1. Al(CH3CH(CH2)CH3)2* → Al(CH3CH(CH2)CH3)* + CH3CH(CH2)CH3* on the Al/Sc-terminated Al3Sc(111) surface: rev-vdW-DF2 (remark: this method puts whole depositions too far uphill) reaction energy relative to isolated adsorbed species, without coadsorbate interactions 0.10 eV
2. bare, unpassivated (100) TiN, C atom (bonded to 3 H and Si; one of 3 alike) of intact adsorbed SiMe3Cl, coverage 0.86 per nm²: r2SCAN ΔSCF on r2SCAN+rVV10 geometries (remark: not checked against measurements; at best metastable, as a reacted form is lower) initial-state part of the C 1s shift (relative to C bonded to 3 H and Si in gaseous SiMe3Cl, after adding the adsorbate-free surface's work function) 0.55 eV
3. wurtzite AlN, interstitial O (O_{i}), charge 0, Cs symmetry, atom: the defect's O, with 1 N and 2 Al as neighbours: DFT-r2SCAN maximum eigenvalue of the atom's 3×3 on-site Hessian block (all other atoms frozen) 44.5 eV/Å², second-largest eigenvalue of the single-atom Hessian (all other atoms frozen) 19.0 eV/Å², self-force constant along the softest principal axis with the rest of the lattice frozen 3.18 eV/Å²
4. HI(a) → H(a) + I(a) dissociation step on the Ni/Si-terminated NiSi(111) facet: harmonic transition-state theory on r2SCAN+rVV10//rev-vdW-DF2 (remark: the same calculation in rev-vdW-DF2 missed its lab check on barriers; the saddle is mainly another motion than the bond's breaking) log10 of the rate constant of the forward reaction in s⁻¹ at 200 °C 12.5, log10 of the rate constant of the forward reaction in s⁻¹ at 300 °C 12.5, log10 of the rate constant of the forward reaction in s⁻¹ at 400 °C 12.6, log10 of the reverse rate constant in s⁻¹ at 300 °C, per site at unit coverages -5.2, log₁₀ of the surface reaction probability per collision from the gas phase at 300 °C 0.0